Calculations on a lutetium atom occupying a hafnium lattice site next to a tungsten atom occupying a hafnium lattice site (LuHf–WHf) in monoclinic HfO2 (charge -1, spin 1, about C1 symmetry, nucleus: Hf with 7 O at 2.04 to 2.24 Å, 3.4 Å from the atom with the most spin) with PBEsol on HSE06 geometries (remark: hardly checked against measurements for such a metal; the isotropic part lacks core polarization) yield an isotropic ¹⁷⁷Hf hyperfine coupling a of 6.52 MHz and an axial ¹⁷⁷Hf hyperfine coupling b (A∥ = a + 2b) of 0.17 MHz.